DFT results

RuScP (P-62m) was studied in DFT (PBE), where its ΔH<sub>f</sub> equals -1.2 eV atom⁻¹. VFeRb<sub>2</sub>O<sub>5</sub> (P2<sub>1</sub>2<sub>1</sub>2<sub>1</sub>) was studied in DFT (r2SCAN), where its ΔH<sub>f</sub> equals -2.2 eV atom⁻¹. RuRbO<sub>3</sub> (Pm-3m) was studied in DFT (r2SCAN), where its ΔH<sub>f</sub> equals -1.3 eV atom⁻¹. CrCa<sub>2</sub>Cl<sub>6</sub> (C2) was studied in r2SCAN+U, where its ΔH<sub>f</sub> equals -2.2 eV atom⁻¹. magnesium indium telluride (I-4) was studied in HSEsol, where its ΔH<sub>f</sub> equals -0.6 eV atom⁻¹. Within DFT (r2SCAN), VPt<sub>3</sub>O<sub>8</sub> (P-3m1) is found to have a ΔH<sub>f</sub> of -1.0 eV atom⁻¹. Within DFT (r2SCAN), Nb<sub>4</sub>NaO<sub>10</sub> (Cmmm) is found to have a ΔH<sub>f</sub> of -2.8 eV atom⁻¹. strontium monoaluminate (Ama2) was studied in DFT (r2SCAN), where its ΔH<sub>f</sub> equals -3.3 eV atom⁻¹. Experimentally, SrAl2O4 (P21) has a formation enthalpy of -3.438 eV/atom (298 K).